According to r2SCAN meta-GGA, NbSi in Cmcm (species: O2) has an energy release (−ΔE) on reactive uptake of O₂ of 8.76 eV per molecule and a first-step gravimetric O₂ capacity of 10.6 %.
According to r2SCAN meta-GGA, NbGeSb in P4/nmm (species: O2) has an energy release (−ΔE) on reactive uptake of O₂ of 7.26 eV per molecule and a first-step gravimetric O₂ capacity of 11.1 %.
According to r2SCAN meta-GGA, Sr3Ta4O12 in Im-3 (species: O2) has an energy release (−ΔE) on reactive uptake of O₂ of 9.08 eV per molecule and a first-step gravimetric O₂ capacity of 1.4 %.
According to r2SCAN meta-GGA, NdCoSi in P4/nmm (species: O2) has an energy release (−ΔE) on reactive uptake of O₂ of 11.47 eV per molecule and a first-step gravimetric O₂ capacity of 5.2 %.
At the r2SCAN meta-GGA level, Fe7Al in I4/mmm (species: O2) shows an energy release (−ΔE) on reactive uptake of O₂ of 9.92 eV per molecule and a first-step gravimetric O₂ capacity of 5.7 %.
According to r²SCAN+U, Sr₁₆MnCr₇Sb₈O₄₈ in I4/m (species: O2) has an energy release (−ΔE) on reactive uptake of O₂ of 2.78 eV per molecule and a first-step gravimetric O₂ capacity of 1.8 %.
According to vdW-DF-cx, monoclinic NbTe2 in C2/m (species: O2) has an energy release (−ΔE) on reactive uptake of O₂ of 6.87 eV per molecule and a first-step gravimetric O₂ capacity of 3.1 %.
At the r2SCAN meta-GGA level, MgNb2Ru3 in P-3m1 (species: O2) shows an energy release (−ΔE) on reactive uptake of O₂ of 10.07 eV per molecule and a first-step gravimetric O₂ capacity of 3.1 %.
At the r2SCAN meta-GGA level, Th₅AsS₄ in Immm (species: O2) shows an energy release (−ΔE) on reactive uptake of O₂ of 11.98 eV per molecule and a first-step gravimetric O₂ capacity of 4.7 %.
At the r2SCAN meta-GGA level, Sc₅Ru₆Sn in Cmmm (species: O2) shows an energy release (−ΔE) on reactive uptake of O₂ of 11.54 eV per molecule and a first-step gravimetric O₂ capacity of 3.8 %.